[MACE-MPA-0 (machine-learned potential)] La4Ag6CuNi (Fmm2) (remark: doubtful: the cell and its end members may not have kept one structure): energy of mixing from La2Ag3Cu and La2Ag3Ni in the Pmm2 structure = 0.297 meV/atom